{"formula": "HCoSe2", "sg": "Cmcm", "case": "at 5 GPa", "xc": "DFT (PBEsol)", "calculated E_gap [eV]": 0.00}